Computed values

adsorbed Si$_3$H$_8$ on the silicon-terminated (110) surface of Mo$_3$Si already bearing 3.7 PF$_3$ per square nanometer (in-plane cell area 1.35 nm²) was studied in rev-vdW-DF2 (remark: the layer rearranges into a higher form than its reference, and a lower one may exist), where its nearest surface Mo distance from adsorbate Si equals 2.63 Å, its nearest surface Mo distance from adsorbate H equals 1.81 Å, its shortest Si-Si bond length at the adsorbate/surface interface equals 2.73 Å, its longest silicon-hydrogen bond length in the adsorbate equals 1.73 Å and its longest Si-Si bond length in the adsorbate equals 2.38 Å.
Within HSE06 on r2SCAN geometries, an In atom (bonded to 5 O; 2.44 Å from the defect) at an O vacancy (charge +2; the missing O was bonded to 2 In and 2 Zn; nearest metals Zn at 2.0 Å, In at 2.4 Å, Zn at 2.6 Å, In at 2.9 Å and Zn at 3.3 Å) in amorphous indium zinc oxide with an atomic In:Zn ratio of 1:5 (remark: such values missed their lab check, which had only other elements; a learned potential made the glass; the sign means little, as η is near 1) is found to have a nuclear quadrupole interaction constant C_Q(¹¹⁵In) of -296 MHz.
NaCl-type SrO with 1 Mg substituted for Sr per 16 formula units (relaxed to zero stress, R3m symmetry) was studied in PBEsol (remark: not checked against measurements), where its lowest zone-centre optical mode frequency (32-atom cell, LO–TO splitting neglected) equals 75 cm⁻¹ and its highest optical phonon frequency at q = 0 (32-atom cell, no non-analytical correction) equals 430 cm⁻¹.
Within r2SCAN, an O atom (bonded to 2 In and 1 Ga at 1.83 to 2.16 Å) in amorphous indium gallium oxide with an atomic In:Ga ratio of 1:2 (non-defective cell, melt-quench realization 6) (remark: such values missed their lab check; a learned potential made the glass) is found to have a ¹⁷O quadrupolar coupling constant C_Q of 4.08 MHz and a quadrupolar asymmetry parameter η$_Q$ of 0.37.
the reaction Rh(CH2CHCHCH2)(Cp)* + O* → Rh(CH2CHCHCH)(Cp)* + OH* on Rh(111) precovered with 10.2 O per nm² (in-plane cell area 1.57 nm²) was studied in r2SCAN+rVV10//rev-vdW-DF2 (remark: the same calculation in rev-vdW-DF2 missed its lab check on clean surfaces' barriers; an adsorbate's ring lies on the surface, and has nearly left its metal; only an estimate, as no saddle converged; the slab's lower magnetic state isn't used), where its E$_{TS}$ − E$_{IS}$, with the reactants adsorbed separately as the initial state equals 2.33 eV.
Within r2SCAN, an In atom (bonded to 7 O; 3.31 Å from the defect) at an O vacancy (charge +2; the missing O was bonded to 2 In and 1 Ga; nearest metals In at 1.9 Å, In at 2.3 Å, Ga at 2.6 Å, Ga at 3.1 Å and In at 3.2 Å) in amorphous In-Ga oxide (In:Ga = 1:1) (remark: such values missed their lab check, which had only other elements; a learned potential made the glass) is found to have a nuclear quadrupole interaction constant C_Q(¹¹⁵In) of -100 MHz and a quadrupolar asymmetry parameter η$_Q$ of 0.48.
Within optB88-vdW//rev-vdW-DF2, the Al(C$_2$H$_5$)Cl$_2$* → Al(C$_2$H$_5$)Cl* + Cl* step on a θ-CuAl$_2$(101) slab with mixed Al/Cu termination (remark: this method puts whole depositions too far uphill) is found to have a reaction energy E$_{rxn}$, non-interacting separate adsorbates of 0.09 eV.
Within r2SCAN, antipolar o-HfO$_2$ (Pbca) with 6.25% Sr cation substitution compensated by 3.12% vacancies on the O sublattice (epitaxially strained to the (001) plane of the polar phase at -2% biaxial strain, in its own lowest-energy orientation, single Hf$_{30}$Sr$_2$O$_{62}$ SQS) (remark: not checked against measurements) is found to have a shortest pseudocubic lattice parameter of 4.935 Å, an intermediate pseudocubic lattice parameter of 5.168 Å and a long-axis lattice parameter of the pseudocubic cell of 5.262 Å.